Simulation summary

formula; symmetry; case; theory; remark; surface energy σ [J/m²]; experimental value
WPb2; P6222; (0001) surface, 7.6 Å film; PET-OMAD-S (machine-learned potential); -; 0.6; -
hcp Co; -; (0001) facet, slab thickness = 11.9 Å; EAM (force field); -; 2.0; Co (β (HCP), P63/mmc): mean surface energy 2.1 J/m²
C40 NbSi2; -; (0001) facet, slab thickness = 10.9 Å; rSCAN; doubtful: it includes the strain energy of another functional's geometry; 2.4; -
Al4GaP5; R3m; (11-20) facet, slab thickness = 7.8 Å; MACE-MPA-0 (machine-learned potential); -; 0.8; -
GaAgAsBr; Cc; (010) facet, slab thickness = 12.5 Å; WC; doubtful: it includes the strain energy of another functional's geometry; 0.2; -
RhPt2; P-3m1; (0001) facet, slab thickness = 6.8 Å; WC; doubtful: it includes the strain energy of another functional's geometry; 1.9; -
Ta3Ti; Cmmm; (010) surface, 7.0 Å film; GGA-PBE; -; 2.2; -
InAl2N2As; P3m1; (11-20) surface, 7.0 Å film; GGA-PBEsol; -; 0.7; -
GaInN2; Cm; (010) facet, slab thickness = 6.7 Å; PW91; doubtful: it includes the strain energy of another functional's geometry; 1.4; -
Si2CGe; R3m; (11-20) surface, 5.1 Å film; r2SCAN meta-GGA; doubtful: it includes the strain energy of another functional's geometry; 0.9; -
CrB-type SrSi; -; (001) facet, slab thickness = 8.1 Å; GGA-PBE; -; 0.7; -
Hf3AlN; Cmcm; (110) surface, 9.5 Å film; RPBE; doubtful: it includes the strain energy of another functional's geometry; 2.2; -